Simulation summary

Calculations on rhombohedral Ge<sub>7</sub>S<sub>2</sub>Se<sub>4</sub>Te [R3m] with HSE yield a calculated maximum bandgap in the neighbourhood of the Fermi energy of 0.393 eV and a calculated HOMO-LUMO energy gap ΔE<sub>HL</sub> of 0.393 eV.

With r2SCAN+SOC, we obtain for a substitutional Bi impurity at the Te site (site 2 of 4) in tetragonal ordered HgSe<sub>0.125</sub>Te<sub>0.875</sub> [P-42m] (substituted fraction x = 1/14) (remark: doubtful: it includes the strain energy of another functional's geometry) a substitution energy of 1.03 eV.

Calculations on tetragonal Ho<sub>2</sub>PdZn [P4/mmm] with SevenNet-l3i5 (machine-learned potential) yield a ΔH<sub>f</sub> of -0.65 eV per atom.

With r2SCAN+D4, we obtain for a substitutional S impurity at the Br site (site 2 of 2) in orthorhombic Fr<sub>5</sub>AuBr<sub>4</sub> [Fmmm] (substituted fraction x = 1/12) a total magnetization of the cell of 1 Bohr magnetons and a largest atomic spin magnetic moment of 0.897 Bohr magnetons.

With PET-MAD-S 1.6 (machine-learned potential), we obtain for the (11-20) surface plane of trigonal ScIn<sub>2</sub>N<sub>3</sub> [P3m1] (thickness t = 3.5 Å) a surface formation energy of 1.32 J m⁻².

With SevenNet-l3i5 (machine-learned potential), we obtain for a neutral Sb-on-Ag antisite (site 5 of 6) in orthorhombic Ag<sub>11</sub>CuSn<sub>3</sub>Sb [Pmm2] (relative to the pure elements, supercell of 32 atoms) an energy of formation of 0.66 eV.

With r²SCAN, we obtain for Ga2Al5N7 [Imm2] a ΔH<sub>f</sub> of -1.33 eV per atom.

Calculations on tetragonal Ga<sub>2</sub>Al<sub>4</sub>P<sub>3</sub>Sb<sub>3</sub> [P-4m2] with PBEsol0 yield a calculated maximum bandgap in the neighbourhood of the Fermi energy of 1.599 eV and a calculated HOMO-LUMO energy gap ΔE<sub>HL</sub> of 1.599 eV.